{"compound": "FeIr2Pt", "space_group": "No. 10", "method": "DFT (r2SCAN)", "largest spin moment within a sphere [μB]": 3.35}
{"compound": "GdCmZr2O7", "space_group": "Imma", "method": "DFT (r2SCAN)", "largest spin moment within a sphere [μB]": 6.85, "mean spin splitting in the top 1 eV of filled states [eV]": 0.036, "mean spin splitting in the bottom 1 eV of empty states [eV]": 0.016, "best other order less best altermagnet [meV per magnetic atom]": -0.1}
{"compound": "RbNa7Co2O6", "space_group": "C2/m", "method": "r2SCAN+U", "largest spin moment within a sphere [μB]": 2.37}
{"compound": "Fr2NiCl4", "space_group": "No. 139", "method": "r2SCAN+U+rVV10", "largest spin moment within a sphere [μB]": 1.67}